Calculated properties

When interstitial As at the Σ7 (321)[-111] symmetric tilt grain boundary in diamond-cubic Si (charge number 0, interfacial solute concentration of one atom per 1.66 nm^2) is calculated with DFT-r2SCAN (remark: not checked against measurements), the E_seg at the most stable segregation site, relative to an interstitial site in bulk Si (negative if bound) is -3.53 eV.